We ran HSE06 on r2SCAN+rVV10 geometries on B-substituted GaN in the layered hexagonal phase, kept flat, with B at 4.17% cation-site occupancy (ε$_{xx}$ = ε$_{yy}$ = -3% referred to the wurtzite phase's (0001) plane, one SQS realization, Ga$_{46}$B$_{2}$N$_{48}$) (remark: this method missed its lab check) and found that its theoretical bandgap (counting any defect levels) is 2.93 eV.
When B1-phase ZnO with Li occupying 4.17% and Ga occupying 4.17% of cation sites (zero stress, one Zn$_{44}$Li$_{2}$Ga$_{2}$O$_{48}$ special quasirandom structure (SQS)) is calculated with GGA-PBEsol (remark: the same calculation in HSE06 missed its lab check), the theoretical bandgap (counting any defect levels) is 0.95 eV.
When a 4-layer stack of WSe2 in AbA BcB CbC AcA stacking (sites lettered from the bottom, anions in capitals) is calculated with HSE06 on r2SCAN+rVV10 geometries (remark: not checked against measurements), the theoretical bandgap is 1.67 eV.
When TiO$_{2}$:Er,Ta (α-PbO$_{2}$ type, 1 Er_Ti + 1 Ta_Ti per 8 f.u.) (most favorable arrangement found, C2 symmetry, no external stress) is calculated with HSE06 on r2SCAN+rVV10 geometries (remark: not checked against measurements; the α-PbO2-type cell is partly reconstructed; the α-PbO2-type cell's phonons weren't tested; 4f levels left out), the theoretical bandgap is 4.42 eV.
We ran r²SCAN on B1-phase Al$_{0.75}$Sc$_{0.25}$N with B occupying 4.17% of cation sites (zero stress, one Al$_{34}$Sc$_{12}$B$_{2}$N$_{48}$ special quasirandom structure (SQS)) (remark: the same calculation in HSE06 missed its lab check) and found that its theoretical bandgap (counting any defect levels) is 2.27 eV.
We ran DFT-LDA on rutile TiO2 with 1 Al for Ti and 1 interstitial H in 8 formula units (lowest arrangement found, (110) film clamped to the lattice of MoO2, space group P1) (remark: not checked against measurements) and found that its theoretical bandgap is 2.30 eV.
We ran r2SCAN+rVV10 on the 180° domain wall parallel to (21$\bar{3}$0) in ZnO (wurtzite, P6_3mc) (stepped IDB* (a kink each 2½ cells), propagating through movement of those kinks, under -2% c-plane biaxial strain) (remark: not checked against measurements; small changes of the gap are unreliable) and found that its theoretical bandgap (of a single domain, on the supercell's k-mesh) is 1.19 eV, its theoretical bandgap (with the walls, on the supercell's k-mesh) is 1.18 eV, its valence-band edge shift with respect to the single domain is 0.04 eV and its conduction band minimum relative to that of a single domain is 0.04 eV.
When Mg-substituted ZnO in the layered hexagonal phase, kept flat, with Mg at 16.7% cation-site occupancy (ε$_{xx}$ = ε$_{yy}$ = +3% referred to the wurtzite phase's (0001) plane, one SQS realization, Zn$_{40}$Mg$_{8}$O$_{48}$) is calculated with HSE06 on r2SCAN+rVV10 geometries (remark: this method missed its lab check), the theoretical bandgap (counting any defect levels) is 3.27 eV.
We ran GGA-PBEsol on La-substituted Al$_{0.83}$Sc$_{0.17}$N in the layered hexagonal phase, kept flat, with La at 8.33% cation-site occupancy (zero stress, one Al$_{36}$Sc$_{8}$La$_{4}$N$_{48}$ special quasirandom structure (SQS)) (remark: the same calculation in HSE06 missed its lab check) and found that its theoretical bandgap (counting any defect levels) is 1.61 eV.
When an antiparallel bilayer of CdI2-type PbCl2 on InSe in AbbA BaC stacking (stacking sequence read from the bottom up, capital letters denote anions, lattice-matched by strain) is calculated with rev-vdW-DF2 (remark: not checked against measurements), the theoretical bandgap is 1.23 eV.
When tetragonal P42/nmc Hf$_{0.5}$Zr$_{0.5}$O$_{2}$ with In and Ta substituting 12.5% and 12.5% of the cations, respectively (zero stress, one Hf$_{12}$Zr$_{12}$In$_{4}$Ta$_{4}$O$_{64}$ special quasirandom structure (SQS)) is calculated with r²SCAN (remark: not checked against measurements), the theoretical bandgap (counting any defect levels) is 4.38 eV.
When rutile-structured TiO$_{2}$ ((110) layer biaxially strained by -3%, C2/m space group) is calculated with DFT-LDA (remark: not checked against measurements; functionals give different space groups), the theoretical bandgap is 2.00 eV.
We ran HSE06 on r2SCAN+rVV10 geometries on wurtzite ZnO with 25% Mg on the cation sublattice (zero pressure, single Zn$_{36}$Mg$_{12}$O$_{48}$ SQS realization, lowest switching path found with all atoms free to move independently, 48 f.u.) and found that its theoretical bandgap (at the transition state) is 3.17 eV.
When anatase TiO$_{2}$ co-doped with 1 In and 1 P on Ti sites per 8 formula units (lowest-energy config. found, stress = 0, SG Cm) is calculated with HSE06 on r2SCAN+rVV10 geometries (remark: not checked against measurements), the theoretical bandgap is 3.90 eV.
We ran HSE06 on r2SCAN+rVV10 geometries on polar orthorhombic (Pca21) Hf0.5Zr0.5O2 ((111) film at +1% biaxial strain, one quasi-random Hf16Zr16O64 cell, uniform polarization reversal with oxygen crossing the cation planes, through Pbcm) and found that its theoretical bandgap (at the transition state) is 5.62 eV.
When hexagonal 4H-BiScO$_{3}$ (space group P31c, zero stress) is calculated with HSE06 on r2SCAN+rVV10 geometries (remark: not checked against measurements; the 4H hexagonal cell's phonons weren't tested), the theoretical bandgap is 4.51 eV.